1. 4H-SiC, Rh<sub>Si</sub> defect, 4H polytype, hexagonal (h) Si site, charge +1, no free-carrier scattering, 1e20 defects/cm³: r²SCAN + T-matrix and Boltzmann transport (remark: this method missed its lab check on dopants that give free carriers; the defect's scattering is probably a little low) mean phonon-defect scattering rate at 2 THz (force-constant perturbation only) 0.063 ns⁻¹, mean phonon-defect scattering rate at 3 THz (force-constant perturbation only) 0.35 ns⁻¹, mean phonon-defect scattering rate at 4 THz (force-constant perturbation only) 1.3 ns⁻¹, mean phonon-defect scattering rate at 6 THz (force-constant perturbation only) 14 ns⁻¹, mean phonon-defect scattering rate at 8 THz (force-constant perturbation only) 120 ns⁻¹, mean phonon-defect scattering rate at 12 THz (force-constant perturbation only) 59 ns⁻¹
2. diamond (C), K<sub>C</sub> defect, charge +1, 2 unpaired electrons, no free-carrier scattering, 1e20 defects/cm³: PBEsol (partly with r²SCAN force constants) + T-matrix and Boltzmann transport (remark: the same calculation in r2SCAN missed its lab check on dopants that give free carriers; leaves out scattering by the defect's spin or reorientation; from a small supercell, whose images affect the defect strongly; rough, as it relaxed to another structure than r2SCAN's; that move may be an artifact of one k-point; rough, as its distortion may be an artifact of one k-point) mean phonon-defect scattering rate at 4 THz (force-constant perturbation only) 1.2 ns⁻¹, mean phonon-defect scattering rate at 6 THz (force-constant perturbation only) 8.2 ns⁻¹, mean phonon-defect scattering rate at 8 THz (force-constant perturbation only) 63 ns⁻¹, mean phonon-defect scattering rate at 12 THz (force-constant perturbation only) 240 ns⁻¹, mean phonon-defect scattering rate at 16 THz (force-constant perturbation only) 170 ns⁻¹, mean phonon-defect scattering rate at 24 THz (force-constant perturbation only) 120 ns⁻¹
3. MgO [Fm-3m], Ga on Mg's site, charge +1, no free-carrier scattering, 1e20 defects/cm³: r²SCAN + T-matrix and Boltzmann transport (remark: this method missed its lab check on dopants that give free carriers; the defect's scattering is probably a little low) mean phonon-defect scattering rate at 2 THz (force-constant perturbation only) 0.018 ns⁻¹, mean phonon-defect scattering rate at 3 THz (force-constant perturbation only) 0.094 ns⁻¹, mean phonon-defect scattering rate at 4 THz (force-constant perturbation only) 0.24 ns⁻¹, mean phonon-defect scattering rate at 6 THz (force-constant perturbation only) 2.3 ns⁻¹, mean phonon-defect scattering rate at 8 THz (force-constant perturbation only) 26 ns⁻¹, mean phonon-defect scattering rate at 12 THz (force-constant perturbation only) 70 ns⁻¹
4. AlN, O<sub>i</sub> defect, charge +1, 1 unpaired electron, no free-carrier scattering, 1e20 defects/cm³: PBEsol (partly with r²SCAN force constants) + T-matrix and Boltzmann transport (remark: the same calculation in r2SCAN missed its lab check on dopants that give free carriers; the defect's scattering is probably a little low; leaves out scattering by the defect's spin or reorientation) mean phonon-defect scattering rate at 2 THz (force-constant perturbation only) 0.51 ns⁻¹, mean phonon-defect scattering rate at 3 THz (force-constant perturbation only) 3.3 ns⁻¹, mean phonon-defect scattering rate at 4 THz (force-constant perturbation only) 17 ns⁻¹, mean phonon-defect scattering rate at 6 THz (force-constant perturbation only) 130 ns⁻¹, mean phonon-defect scattering rate at 8 THz (force-constant perturbation only) 98 ns⁻¹, mean phonon-defect scattering rate at 12 THz (force-constant perturbation only) 47 ns⁻¹